{"formula": "Ge on Ga's site with added H near the interface of amorphous HfO2 on amorphous InGaZnO4", "case": "2.9 Å into the amorphous InGaZnO4 from interface 1", "xc": "r2SCAN", "remark": "one site in one model; not checked against measurements", "binding energy (positive if bound) relative to a free H atom (Fermi level at the VBM of amorphous InGaZnO4) [eV]": 4.43, "binding energy (positive if bound) relative to a free H atom (Fermi level at mid-gap of amorphous InGaZnO4) [eV]": 3.68, "binding energy (positive if bound) relative to a free H atom (Fermi level at the CBM of amorphous InGaZnO4) [eV]": 2.92}
{"formula": "monoclinic ZrO2", "sg": "P21/c", "case": "Ge on Zr's site next to Ge on Zr's site, charge -1, spin 1/2, about C1 symmetry, nucleus: Ge with 5 O at 1.85 to 1.97 Å, part of the defect, 4.15 Å from the atom with the most spin", "xc": "HSE06", "remark": "this charge is never the stable one", "quadrupole coupling eQVzz/h of ⁷³Ge [MHz]": -26.8, "field-gradient asymmetry η": 0.84, "net spin on the atom (in its Voronoi cell) [electrons]": 0.001, "net s spin on the atom (in its PAW sphere) [electrons]": 0.001}
{"formula": "a-Ga2O3", "case": "O atom (bonded to 3 Ga at 1.86 to 1.93 Å) (the higher in coupling of 2 such), no defects, quench #6", "xc": "LAK on r²SCAN geometries", "remark": "such values missed their lab check; a learned potential made the glass", "quadrupole coupling C_Q of ¹⁷O [MHz]": 6.19}
{"formula": "a-InZnO (In:Zn = 1:2)", "case": "O atom (bonded to 3 In and 1 Zn; 2.23 Å from the defect) at interstitial H (charge -1; as a hydroxyl; nearest metals Zn at 2.5 Å, Zn at 2.5 Å, In at 2.7 Å, In at 2.9 Å and Zn at 3.0 Å)", "xc": "r2SCAN", "remark": "not checked against measurements; a learned potential made the glass; it may ionize in a larger cell; metals trap two of the electrons, and in HSE06 such forms are almost never as stable as charge +1; includes a lasting rearrangement of the glass; without the cell's charged background, about 0.2 eV higher per unit of positive charge; with the core hole its sign may differ", "initial-state O 1s binding-energy shift (relative to its element's mean in the defect-free film) [eV]": 0.16, "initial-state O 1s binding-energy shift (relative to the same atom without the defect) [eV]": -0.08}
{"formula": "amorphous HfO2 film on amorphous In2O3", "case": "O atom (bonded to 3 In at 2.04 to 2.30 Å; 3.7 Å from the defect's centre; 4.1 Å into the amorphous In2O3 from the interface) at an O vacancy with 2 N in place of 2 O beside it (charge +3; spin moment 1 μB; 1.0 Å into the amorphous In2O3 from the interface) in a stack", "xc": "PBEsol ΔSCF on HSE06 geometries", "remark": "atoms' shifts narrowly missed their lab check; one small model of the interface; the mean of any spin-split line; includes a wider rearrangement of the stack; an unsure alignment; atoms move off their sites; the defect has rebonded away from its first site", "core-level O 1s binding-energy shift (relative to the mean line inside the amorphous In2O3 without the defect) [eV]": 0.19}
{"formula": "Bi3SbTe6", "sg": "R-3m", "case": "interstitial Pd, an ordered alloy", "xc": "r²SCAN+rVV10", "Bader charge of the Pd atom (defect charge 0) [e]": -0.14}
{"formula": "β-Si3N4(0001) bearing 6.0 NH2 groups and 6.0 NH groups per nm²", "case": "reaction CoCp(CO)2 → Co(C5H5)(CO)* + CO (neutral ligand's displacement), slab model with a 1.50 nm² lateral cell", "xc": "transition-state theory on HSE06-D3(BJ)//r²SCAN+rVV10", "remark": "not checked against measurements; a spin crossing wasn't calculated; its electronic state is in doubt", "log10 of the rate of crossing the barrier in s⁻¹ (from the gas at 1 Torr, per free site, 100 °C)": -9.4, "log10 of the rate of crossing the barrier in s⁻¹ (from the gas at 1 Torr, per free site, 200 °C)": -7.3, "log10 of the rate of crossing the barrier in s⁻¹ (from the gas at 1 Torr, per free site, 300 °C)": -5.9, "log10 of the rate of crossing the barrier in s⁻¹ (from the gas at 1 Torr, per free site, 400 °C)": -4.9, "log10 of the rate constant of crossing the barrier in s⁻¹ (from the adsorbed state, 100 °C)": -4.1, "log10 of the rate constant of crossing the barrier in s⁻¹ (from the adsorbed state, 200 °C)": -0.5}
{"formula": "α-In2Se3-type GaInSSe2 monolayer, atomic planes Se/Ga/S/In/Se from bottom to top", "case": "polar form: fourfold metal down, structure: reversed, fourfold metal up, lattice of the polar form", "xc": "PBEsol with spin-orbit coupling", "remark": "not checked against measurements", "valence band maximum relative to the vacuum above (at Γ) [eV]": -5.307, "conduction band minimum relative to the vacuum above (at Γ) [eV]": -3.918}
{"formula": "SiHI2 on Si-precovered (13.7 nm⁻²), Si-terminated NbSi2(10-12)", "case": "slab area 1.53 × 10⁻¹⁴ cm² per cell", "xc": "optB88-vdW//rev-vdW-DF2", "remark": "the same calculation in rev-vdW-DF2 missed its lab check on clean surfaces; the layer has a lower arrangement that the search missed", "formation energy (against HI(g), SiH4(g) and H2(g)) [eV]": -2.57}
{"formula": "gas-phase dissociation SbCl3(NMe3) → SbCl3 + NMe3", "xc": "PBE0-D3(BJ)//ωB97X-D3(BJ)", "remark": "not checked against measurements", "bond dissociation energy at 0 K [eV]": 0.65}
{"formula": "theta-Al2O3", "case": "Hf–N complex (Hf(Al)–N(O)), charge -1, spin 1/2, on the Al site with 6 O at a mean 1.93 Å and the O site with 4 Al at a mean 1.93 Å, about Cs symmetry, nucleus: Al with 6 O at 1.83 to 2.02 Å, 4.44 Å from the atom with the most spin", "xc": "r²SCAN on HSE06 geometries", "remark": "the isotropic part lacks core polarization", "isotropic ²⁷Al hyperfine coupling a [MHz]": 42.0, "axial ²⁷Al hyperfine coupling b (A∥ = a + 2b) [MHz]": 1.72}
{"formula": "h-BN", "case": "Be–Be complex (Be(B)–Be(B)), at the measured lattice, charge 0, spin 1, about C1 symmetry, nucleus: N with 2 B at 1.46 to 1.47 Å and 1 Be at 1.65 Å, 2.71 Å from the atom with the most spin", "xc": "HSE06", "principal ¹⁴N hyperfine value (smallest in size) [MHz]": -4.38, "principal ¹⁴N hyperfine value (middle in size) [MHz]": -4.56, "principal ¹⁴N hyperfine value (largest in size) [MHz]": 40.1, "core-polarization part of the isotropic ¹⁴N hyperfine coupling [MHz]": -14.7}